monoclinic NdGd(BO3)2 (#11) by harmonic phonons (r2SCAN, with PBEsol's Born charges) → lowest Γ-point optical phonon frequency (r2SCAN, negative if imaginary) 44 cm⁻¹, highest optical phonon frequency at the Gamma point calculated with r2SCAN without LO/TO splitting 1409 cm⁻¹, lowest r2SCAN vibrational frequency among modes that double the unit cell (negative for an imaginary mode) 49 cm⁻¹, r²SCAN minimum phonon frequency (negative if imaginary, otherwise set to 0) 0 cm⁻¹, maximum phonon frequency (r2SCAN) 1417 cm⁻¹, first moment of the normalized r2SCAN phonon density of states 497 cm⁻¹